Calculated properties

SrSc₃As₃ (#129) was studied in DFT (r2SCAN) (remark: the magnetic order is undecided), where its maximum local magnetic moment equals 0.05 Bohr magnetons, its J_s equals 0.02 T and its absolute value of the spin polarization at E_F equals 13 %.